| compound | symmetry | method | remark | net spin moment [μB per atom] |
|---|---|---|---|---|
| FeZn | P4/mmm | DFT-r2SCAN | - | 1.3 |
| NbMoFeRu3ZnSn | P4/nmm | DFT-PBEsol | the magnetic order is undecided | 0.0 |
| Sr2Y2Se5 | Pnnm | r²SCAN+rVV10 | - | 0.0 |
| VAg2As2 | C2/m | r²SCAN+rVV10 | the magnetic order is undecided | 0.0 |
| InTaO2 | P-1 | DFT-r2SCAN | - | 0.0 |
| TiGe3 | C2/c | DFT-r2SCAN | - | 0.0 |
| K4PbO3(O2) | P-1 | DFT-r2SCAN | - | 0.0 |
| Al2Te2S | P41 | r²SCAN+rVV10 | - | 0.0 |
| Sn2Se3 | Pnma | r²SCAN+rVV10 | - | 0.0 |
| Pt2GeSi | Pmn21 | DFT-r2SCAN | - | 0.0 |
| Zr3Cd2B4 | R-3m | DFT-r2SCAN | - | 0.0 |
| NiCu2GeP4 | P1 | r²SCAN+rVV10 | - | 0.0 |
| Cr3S4 | I41/amd | r²SCAN+U | - | 1.4 |
| Sr7Tc8O24 | Pm-3m | DFT-r2SCAN | - | 0.0 |
| Ba2SiTe4 | P21/m | DFT-r2SCAN | - | 0.0 |
| Ca2SnS4 | I-4 | r²SCAN+rVV10 | - | 0.0 |
| AlTi3N5 | Pm | DFT-r2SCAN | - | 0.0 |
| Ba3HfSe5 | Pnma | DFT-r2SCAN | - | 0.0 |
| Ni3RuSb3 | Cc | r²SCAN+rVV10 | - | 0.0 |
| ZrMoGa3 | P6222 | DFT-r2SCAN | - | 0.0 |
| Hf3Ni8Zn5 | Pm-3m | DFT-PBEsol | - | 0.0 |
| Pt3P4 | Pca21 | r²SCAN+rVV10 | - | 0.0 |
| LaBO3 | R3m | DFT-HSE06 | - | 0.0 |
| ZrTiCr2Ge2 | I4mm | DFT-r2SCAN | - | 0.0 |